Simulation summary

Within HSE06 on r²SCAN+rVV10 geometries, a monolayer of Ga2Se2Te adopting the α-In2Se3 structure, layer sequence Se–Ga–Te–Ga–Se from top to bottom (relaxed from polar initial positions, fourfold metal on the lower side, sixfold on the upper) (remark: not checked against measurements; the polar form is unstable; another form is lower than the polar one) is found to have a vertical electric polarisation P_2D (upwards taken as positive) of -9.98 pC/m and a change in electrostatic potential from the vacuum below to the vacuum above of -1.127 V.